Computed values

1. tetragonal La2Pt5Si2 in P4/mmm: HSE06 formation energy -1.17 eV atom⁻¹
2. orthorhombic SnSTe in I212121: SCAN+rVV10 formation energy -0.22 eV atom⁻¹
3. Mg5RhCu in P4/mmm: TM formation energy -0.05 eV atom⁻¹
4. triclinic PbBiAsS5 in P-1: LDA (remark: doubtful: it includes the strain energy of another functional's geometry) formation energy -0.29 eV atom⁻¹
5. monoclinic In5P2Bi2Sb in C2: PET-OMAD-S (machine-learned potential) formation energy -0.05 eV atom⁻¹
6. trigonal TiSn3S8 in P3m1: rev-vdW-DF2 formation energy -0.73 eV atom⁻¹
7. InB4N2As3 in R3m: PET-OMat-S (machine-learned potential) (remark: doubtful: it includes the strain energy of another functional's geometry) formation energy 0.15 eV atom⁻¹
8. hexagonal V2CTe in P63/mmc: RPA@r²SCAN formation energy -0.33 eV atom⁻¹
9. tetragonal CsMg4SbP2 in P4/mmm: r2SCAN formation energy -0.71 eV atom⁻¹
10. trigonal Sr2MgSe3 in P-3m1: MS2 formation energy -1.87 eV atom⁻¹
11. trigonal Ti2NbSe3Te3 in P3m1: HSE06 (remark: doubtful: it includes the strain energy of another functional's geometry) formation energy -0.93 eV atom⁻¹
12. orthorhombic ordered Ba0.25Sr0.75HfO3 in Amm2: BLYP (remark: doubtful: it includes the strain energy of another functional's geometry) formation energy -3.57 eV atom⁻¹
13. tetragonal HfNiGe in P4/nmm: PBEsol formation energy -0.76 eV atom⁻¹
14. tetragonal ordered LaRuSn0.5Si0.5 in P4mm: optB88-vdW (remark: doubtful: it includes the strain energy of another functional's geometry) formation energy -0.61 eV atom⁻¹
15. orthorhombic Ag2SiTe3 in Imm2: PBEsol formation energy -0.01 eV atom⁻¹
16. rhombohedral ordered Rb0.75K0.25InAsH in R3m: PBEsol formation energy -0.32 eV atom⁻¹